Calculated properties

When Al1 As2 Cu1 Mg1 [Pmmm, no. 47] is calculated with SevenNet-l3i5 (machine-learned potential), the lowest optical phonon at the zone centre (negative if imaginary) is -36.28 cm⁻¹.
We ran PBE on magnesium carbodiimide [R-3m, no. 166] and found that its lowest optical phonon at the zone centre (negative if imaginary) is 249.7 cm⁻¹, its mean electronic relative permittivity is 3.320, its long-wavelength refractive index (mean over directions) is 1.822 and its birefringence (extraordinary less ordinary index) is 0.544.
We ran r2SCAN on Cr1 Pt1 Ti2 [Fm-3m, no. 225] and found that its lowest optical phonon at the zone centre (negative if imaginary) is 205.9 cm⁻¹.
We ran PBE on Ba1 O3 Ta1 [Pm-3m, no. 221] (biaxially strained by +1.5% in the (111) plane) and found that its lowest optical phonon at the zone centre (negative if imaginary) is 102.9 cm⁻¹.
We ran PET-OMat-S (machine-learned potential) on Ge1 Ir4 Si3 [Pm, no. 6] and found that its lowest optical phonon at the zone centre (negative if imaginary) is 83.41 cm⁻¹.
We ran PBEsol on purple plague (gold dialuminide) [Fm-3m, no. 225] and found that its lowest optical phonon at the zone centre (negative if imaginary) is 228.6 cm⁻¹.
When an isolated sheet of platinum(IV) selenide (biaxial strain ε∥ = -0.75%) is calculated with PET-OMat-S (machine-learned potential), the lowest optical phonon at the zone centre (negative if imaginary) is 169.7 cm⁻¹.
We ran PBEsol on beta-caesium chloride (-2% uniaxial deformation along [110]) and found that its lowest optical phonon at the zone centre (negative if imaginary) is 96.50 cm⁻¹ and its mean electronic relative permittivity is 2.514. Measurements on unstrained CsCl (Pm-3m) find an electronic permittivity of 2.6 (square of refractive index).
When 4H-metallic silver [P63/mmc, no. 194] (+1.5% uniaxial deformation along [1-100]) is calculated with SCC-DFTB (tight binding), the lowest optical phonon at the zone centre (negative if imaginary) is 30.85 cm⁻¹.
When Mg2 S6 Ti1 Zr1 [R3, no. 146] (-1% uniaxial deformation along [11-20]) is calculated with PBE, the lowest optical phonon at the zone centre (negative if imaginary) is 90.14 cm⁻¹.
When wurtzite zinc monoselenide [P63mc, no. 186] (biaxially strained by -1% in the (0001) plane) is calculated with PBE, the lowest optical phonon at the zone centre (negative if imaginary) is 53.08 cm⁻¹.
When Hf1 N4 Ti2 Zr1 [Pmmm, no. 47] (biaxially strained by +1.6% in the (010) plane) is calculated with PBEsol, the lowest optical phonon at the zone centre (negative if imaginary) is 80.41 cm⁻¹.
When Al2 As1 Sb1 [P-4m2, no. 115] (keeping the Ga2AsSb lattice) is calculated with PBE+D3, the lowest optical phonon at the zone centre (negative if imaginary) is 80.43 cm⁻¹.
We ran EAM (force field) on Mo2 W1 [Fmmm, no. 69] (+1.5% biaxial strain in (001), no Poisson relaxation) and found that its lowest optical phonon at the zone centre (negative if imaginary) is 123.6 cm⁻¹.
We ran MACE-MPA-0 (machine-learned potential) on Gd1 Hg1 Tl1 [P63/mmc, no. 194] and found that its lowest optical phonon at the zone centre (negative if imaginary) is -40.87 cm⁻¹.
We ran LDA on tetragonal WSi2 [I4/mmm] and found that its lowest optical phonon at the zone centre (negative if imaginary) is 263.6 cm⁻¹.
We ran PBEsol on YGaAlN3 [P3m1] (on the lattice of InGaAlN3) and found that its lowest optical phonon at the zone centre (negative if imaginary) is 52.50 cm⁻¹ and its mean electronic relative permittivity is 6.544.
We ran MACE-MPA-0 (machine-learned potential) on beta-tin elemental silicon and found that its lowest optical phonon at the zone centre (negative if imaginary) is 141.6 cm⁻¹.
When Bi1 Ga1 O6 Sc2 [Cm, no. 8] is calculated with SevenNet-0 (machine-learned potential), the lowest optical phonon at the zone centre (negative if imaginary) is -52.50 cm⁻¹.
We ran SevenNet-0 (machine-learned potential) on Al1 N7 Sc6 [C2/m, no. 12] and found that its lowest optical phonon at the zone centre (negative if imaginary) is 126.9 cm⁻¹.
When O8 Si2 Sn1 Ti1 [Immm, no. 71] is calculated with rigid-ion Morse (force field), the lowest optical phonon at the zone centre (negative if imaginary) is -172.7 cm⁻¹.
We ran PET-OMat-S (machine-learned potential) on VW4Ge3Si7 [Cm] and found that its lowest optical phonon at the zone centre (negative if imaginary) is 96.10 cm⁻¹.
When Cu1 Mg1 O4 Zn2 [P3m1, no. 156] is calculated with SevenNet-l3i5 (machine-learned potential), the lowest optical phonon at the zone centre (negative if imaginary) is 60.23 cm⁻¹.
We ran PET-OMat-S (machine-learned potential) on Ge2 Ni1 Pt3 Si2 [Pm, no. 6] and found that its lowest optical phonon at the zone centre (negative if imaginary) is 45.94 cm⁻¹.